First-principles data

compound, system, functional, remark, mean length of the bonds involved in the stretch [Å]
clean Si(001)-2×1, "band of the Si-H stretch of SiH bonded to three Si (one mode per cell) at the reacting site after the step SiH3CH3(g) → SiH2CH3* + H* (at the two atoms of one dimer (bare Si and bare Si)), 2.4 nm² cell", rev-vdW-DF2, the product may have lower forms, 1.507
alpha-cristobalite SiO2 (101) surface carrying 4.9 × 10¹⁴ single silanols/cm², "band of the Si-O stretch of O bonded to Ga and Si (one mode per cell) at the reacting site after the step O-H* + GaMe3 → O-GaMe2* + CH4, computational cell 1.6 nm² in area", GGA-PBEsol, the product may have lower forms, 1.611